First-principles data

compound  space group  case  functional  n$_{BSE}$(589 nm)  measured
ZnBeS$_2$  Pmn2$_1$  -  HSE06+BSE  2.453  -
ordered BaHf$_{0.5}$Zr$_{0.5}$O$_3$  Fm$\bar{3}$m  -  HSE06+BSE  2.216  -
BaHBrCl  Pm  pressurized to 1 GPa  HSE06+BSE  1.958  -
Y$_2$O$_2$Se  P$\bar{3}$m1  -3% [11$\bar{2}$0] uniaxial strain  HSE06+BSE  2.411  -
rock-salt MgSe  Fm$\bar{3}$m  [110], [001] shear strain component = +1.8%  G0W0+BSE  2.689  unstrained MgSe (halite type, Fm-3m): refractive index = 2.48 (at 589 nm)
rutile GeO$_2$  P4$_2$/mnm  -1% [001] uniaxial strain  G0W0+BSE  1.923  unstrained GeO2 (tetragonal, rutile, P42/mnm): refractive index = 2.05
AgBO$_2$  C2/c  -  G0W0+BSE  1.961  -
CdB$_2$O$_4$  Cccm  -0.8% [100] uniaxial strain  HSE06+BSE  1.878  -
ScSr$_2$O$_3$H  I4mm  using the Sr$_2$AlO$_3$H cell parameters  HSE06+BSE  2.133  -
Ga$_2$ScN$_3$  Imm2  -  HSE06+BSE  2.517  -
Lu2YAlO6  R-3, No. 148  -  HSE06+BSE  2.071  -
InSr$_2$O$_3$H  I4mm  -  HSE06+BSE  2.149  -
Zn3WN4  I-42m  -3% biaxial strain in the (100) plane  HSE06+BSE  2.708  -
InYGe$_2$O$_7$  C2  -  G0W0+BSE  1.831  -
BeMg3SeTeS2  Cm, No. 8  uniaxially strained by +0.8% along [010]  HSE06+BSE  2.502  -
BeZn2S3  Imm2  at 6 GPa  HSE06+BSE  2.606  -
zinc-blende AlN  -  -  G0W0+BSE  2.261  AlN (wurtzite, P63mc): refractive index = 2.1 (at 555 nm, 300 K)
CaSrBaB$_2$O$_6$  Cm  -  HSE06+BSE  1.882  -
hexagonal Y$_2$O$_3$  P$\bar{3}$m1  -  HSE06+BSE  2.167  Y2O3 (7-coordinated Y): refractive index = 1.97 (at 589 nm, mean over crystal directions if anisotropic)
ZnMg$_5$O$_6$  R32  biaxial ε$_∥$ = +1%, (0001) plane  HSE06+BSE  1.845  -
ordered SrTe$_{0.25}$S$_{0.75}$  Pm$\bar{3}$m  -  HSE06+BSE  2.520  -
YSH  P-6m2  +1.6% biaxial strain in the (11-20) plane  HSE06+BSE  2.995  -
Hf$_2$PbCaO$_6$  Imm2  biaxial ε$_∥$ = +2%, (100) plane  HSE06+BSE  2.409  -
BeZnO2  I-42d  -  HSE06+BSE  1.960  -